Simulation summary

r²SCAN+rVV10 run on non-crystalline Si3N4 with 4.3 surface NH2 and 4.3 surface NH per square nanometer, reaction [C2F3O2]* + Ru(tmm)(CO)3 → [C2F3O2]Ru(tmm)(CO)2* + CO (Ru(tmm)(CO)3 = tricarbonyl(trimethylenemethane)ruthenium) at a full inhibitor layer of CF3COOH (bound by CF3COOH + NH2* → C2O2F3* + NH3; 3.4 per nm²), less one molecule per cell,, cell footprint 1.16 nm² (remark: not checked against measurements; its edge-sharing tetrahedra may be unusually reactive; one patch of a glass that a learned potential made; the slab has a lower form) finished: energy change of reaction from isolated reactants to adsorbed products = 0.96 eV
r²SCAN+rVV10 run on otherwise H-saturated Ge(110), reaction GaCl3(g) → GaCl2* + Cl* (dissociative adsorption) at two bonded surface atoms (bare Ge and bare Ge), cell cross-section 1.36 nm² parallel to the surface (remark: not checked against measurements) finished: overall reaction energy, from the separated reactants to the product = -2.06 eV
RPBE//rev-vdW-DF2 run on the reaction OH* → H* + O* on N-terminated ε-TaN(10-11) (remark: not checked against measurements) finished: reaction energy at infinite separation of the adsorbed species = -1.08 eV
optB88-vdW//rev-vdW-DF2 run on Rh(cyclo-C(CHCH3)CHCHCHCH)* → Rh* + cyclo-C(CHCH3)CHCHCHCH* on Rh(211) (remark: this method puts whole depositions too far uphill) finished: reaction energy at infinite separation of the adsorbed species = 0.07 eV
rev-vdW-DF2 run on formation of HBr* and Al* from AlBr* and H* on Mo(111) (remark: this method puts whole depositions too far uphill) finished: reaction energy at infinite separation of the adsorbed species = 1.99 eV
HSE06-D3(BJ)//r²SCAN+rVV10 run on amorphous SiO2 with 4.1×10¹⁴ OH/cm², reaction C4H7O2* + H* → nPrCOOH at a full inhibitor layer of butanoic acid (bound by nPrCOOH + OH* → C4H7O2* + H2O; 3.4 per nm²), cell footprint 1.45 nm² (remark: r2SCAN+rVV10 missed its lab check on layers' densities and losses; one patch of a glass that a learned potential made; the slab has a lower form) finished: overall reaction energy to the desorbed, non-interacting products = 1.60 eV
r²SCAN+rVV10 run on model native oxide of Cu: Cu2O(100), bridging OH coverage 5.6 per nm², reaction O-H* + Ru(EtCp)(NC4H4) → O-Ru(EtCp)* + pyrrole (Ru(EtCp)(NC4H4) = (ethylcyclopentadienyl)(pyrrolyl)ruthenium), cell footprint 1.43 nm² (remark: not checked against measurements) finished: energy change of reaction from isolated reactants to adsorbed products = -0.19 eV, overall reaction energy, separated reactants to separated products = 0.14 eV, by-product desorption energy = 0.33 eV
optB88-vdW//r²SCAN+rVV10 run on amorphous HfO2 with 6.7×10¹⁴ OH/cm², reaction OH* + PhPO3H2 → C6H6O3P* + H2O (PhPO3H2 = phenylphosphonic acid), cell footprint 1.19 nm² (remark: not checked against measurements; one patch of a glass that a learned potential made; other bonds change too) finished: overall reaction energy, separated reactants to separated products = -0.11 eV, by-product desorption energy = 2.03 eV